Calculated properties

formula	system	functional	remark	electronic reaction energy ΔE$_{r}$ [eV]	Gibbs free energy of reaction at 200 °C and 1 bar partial pressure of each gas [eV]	Gibbs free energy of reaction at 300 °C and 1 bar partial pressure of each gas [eV]	Gibbs free energy of reaction at 400 °C and 1 bar partial pressure of each gas [eV]
reaction Ru(C2H5)Cp(CO)2(g) + 2/5 chd(g) → Ru(s) + 14/15 C6H6(g) + 19/10 C2H4(g) + 2 CO(g)	chd: 1,3-cyclohexadiene	RPBE//rev-vdW-DF2	this method missed its lab check, putting depositions too far uphill	1.57	-1.08	-1.58	-2.08